Computed values

Ni7Zn (Fm-3m) by HSE (remark: doubtful: the cells may be in different spin or electronic states, so their differences needn't come from the stated change) -> largest spin moment on one atom 1.106 μB